Computed values

optB88-vdW//rev-vdW-DF2 run on surface reaction TiI* → Ti* + I* on the Si/Ti-terminated Ti₅Si₃(0001) surface (remark: this method puts whole depositions too far uphill; the program warned about an electronic state) finished: surface reaction energy ΔE, each adsorbate in its own cell = -0.36 eV
rev-vdW-DF2//r2SCAN+rVV10 run on clean Co(0001) surface, reaction aniline → NHPh* + H* (by N-H scission), 0.84 nm² supercell (remark: not checked against measurements) finished: reaction energy before product desorption, relative to the separated reactants, with the surface annealed = -1.84 eV
optB88-vdW//rev-vdW-DF2 run on reaction SiCH₃* + H* → CH₄* + Si* on Mo(110) (remark: not checked against measurements) finished: surface reaction energy ΔE, each adsorbate in its own cell = 0.71 eV
r2SCAN+rVV10//rev-vdW-DF2 run on the reaction Rh(C2H4)2(Cp)* + O* → Rh(C2H4)2* + cyclo[CH(O)CHCHCHCH]* on Rh(211) (remark: this method puts whole depositions too far uphill; a pose with a barely broken bond is lower; the slab's lower magnetic state isn't used) finished: surface reaction energy ΔE, each adsorbate in its own cell = -0.77 eV
optB88-vdW//rev-vdW-DF2 run on reaction Al(CH₃CH(CH₂)CH₃)Cl₂* → AlCl₂* + CH₃CH(CH₂)CH₃* on Al/Co-terminated CoAl(110) (remark: this method puts whole depositions too far uphill) finished: surface reaction energy ΔE, each adsorbate in its own cell = -0.04 eV
rev-vdW-DF2//r2SCAN+rVV10 run on otherwise H-covered Si(001)-2×1, reaction SiH2Cl* + H* → SiH2* + HCl(g) (elimination from an adsorbed fragment; the group's Cl leaves with the other site's H, and its Si atom bonds to that site) at neighbouring atoms of two dimers in one row (Si-SiH2Cl and Si-H), 2.36 nm² cell (remark: not checked against measurements) finished: energy of reaction to the separated products = 1.91 eV, reaction energy to the adsorbed products, before desorption = 1.71 eV, energy required to desorb the gaseous product = 0.19 eV
RPBE//rev-vdW-DF2 run on CH₂NH₂* → CH₂NH* + H* on the Al-terminated θ-CuAl₂(001) surface (remark: not checked against measurements) finished: surface reaction energy ΔE, each adsorbate in its own cell = -0.39 eV
optB88-vdW//rev-vdW-DF2 run on reaction Mo(NH2)Cp2* → MoCp2* + NH2* on Mo/N-terminated β-Mo2N(001) (remark: this method puts whole depositions too far uphill) finished: surface reaction energy ΔE, each adsorbate in its own cell = -0.26 eV
RPBE//rev-vdW-DF2 run on Hf(HI)(NH)* formation from Hf(NH₂)I* on Hf/N-terminated HfN(100) (remark: this method puts whole depositions too far uphill; the program warned about an electronic state) finished: surface reaction energy ΔE, each adsorbate in its own cell = 2.21 eV
optB88-vdW//r2SCAN+rVV10 run on amorphous HfO₂ with 6.7×10¹⁴ OH/cm², reaction O-[C6H11]* + MoO2Cl2 → O-MoOCl2(O[C6H11])* at a full inhibitor layer of 3-hexyne (bound by hexyne + H* → C6H11*; 2.5 per nm²), 1.19 nm² supercell (remark: not checked against measurements; one patch of a glass that a learned potential made) finished: reaction energy from the separated reactants to the adsorbed products = -1.26 eV
RPBE//rev-vdW-DF2 run on formation of SiN(C(CH₃)(NCH(CH₃)₂))(CH(CH₃)₂)* and H* from SiHN(C(CH₃)(NCH(CH₃)₂))(CH(CH₃)₂)* on the NiSi(111) surface terminated by Ni and Si atoms (remark: not checked against measurements; the surface itself rearranges) finished: surface reaction energy ΔE, each adsorbate in its own cell = -0.89 eV
r2SCAN+rVV10 run on 4H-SiC(0001) that is otherwise covered with H, reaction C2H5* → H* + C2H4(g) (β-hydride elimination; the group's β H atom goes to the Si atom that bore the alkyl) at two neighbouring top atoms (Si-C2H5 and Si-H), 0.98 nm² surface cell (remark: not checked against measurements) finished: energy of reaction to the separated products = 1.45 eV, reaction energy to the adsorbed products, before desorption = 1.31 eV, energy required to desorb the gaseous product = 0.13 eV
rev-vdW-DF2 run on the reaction CNH* → CN* + H* on Si-terminated IrSi(011) (axes b < a < c) (remark: not checked against measurements) finished: surface reaction energy ΔE, each adsorbate in its own cell = 0.36 eV
r2SCAN+rVV10 run on non-crystalline Si₃N₄ with 4.3 surface NH₂ and 4.3 surface NH per square nanometer, reaction NH2* + CF3COOH → O2CCF3* + NH3, 1.16 nm² supercell (remark: not checked against measurements; its edge-sharing tetrahedra may be unusually reactive; one patch of a glass that a learned potential made; the slab has a lower form) finished: reaction energy from the separated reactants to the adsorbed products = -1.30 eV, energy of the separated products relative to the separated reactants = -0.80 eV, energy of desorption of the volatile product = 0.50 eV
optB88-vdW//r2SCAN+rVV10 run on clean Ru(0001) surface, reaction Ti(NMe2)4 → Ti(NMe2)3* + NMe2* (Ti(NMe2)4 = tetrakis(dimethylamido)titanium), 1.01 nm² supercell (remark: not checked against measurements) finished: reaction energy from the separated reactants to the adsorbed products = -2.62 eV
rev-vdW-DF2//r2SCAN+rVV10 run on clean Cu(111) surface, reaction Ta(NMe2)5 → Ta(NMe2)4* + NMe2* (Ta(NMe2)5 = pentakis(dimethylamido)tantalum) at a full inhibitor layer of acetylacetone (enol) (bound by Hacac → C5H7O2* + ½ H2; 2.7 per nm²), 1.48 nm² supercell (remark: not checked against measurements; a product has no bond to the surface, and might desorb; the inhibitors move aside, over an unknown barrier) finished: reaction energy from the separated reactants to the adsorbed products = 1.21 eV